DFT results

## amorphous In-Zn-O with In:Zn = 1:1, O atom (of a hydroxyl; neighbours In at 2.19 Å (which has 5 O), In at 2.48 Å (6 O), In at 2.56 Å (6 O); H at 0.969 Å; 0.97 Å from the defect) at interstitial H (charge +1; as a hydroxyl; nearest metals Zn at 2.3 Å, Zn at 2.5 Å, In at 2.6 Å, Zn at 2.9 Å and In at 2.9 Å), spectrum broadened by 1 eV, photon energies calibrated using the experimental ZnO peak
LAK with a full core hole on r²SCAN geometries results
remark: such values missed their lab check; a learned potential made the glass
photon energy at which the O K-edge absorption cross section first reaches 0.25 Mb: 532.73 eV
spectral centroid E_c of the oxygen K-edge absorption in the range 528 to 548 eV: 538.74 eV
energy of the 1st of 3 peaks in the oxygen K-edge X-ray absorption spectrum: 535.0 eV
energy of the 2nd of 3 peaks in the O K-edge XANES: 538.7 eV
O K-edge absorption peak energy (3rd of 3 peaks): 543.8 eV